First-principles data

## elemental silicon-I, Va_Si-Se_Si, charge -1, spin 1/2, about Cs symmetry, nucleus: Si with 4 Si at 2.36 Å, 4.05 Å from the atom with the most spin, mean of 2 alike
HSE06 hybrid DFT results
remark: sensitive to the k-mesh; rough, as it's sensitive to the k-mesh; the isotropic part lacks core polarization
isotropic part of the ²⁹Si hyperfine tensor: -15.9 MHz
b(²⁹Si) (A∥ = a + 2b): -2.11 MHz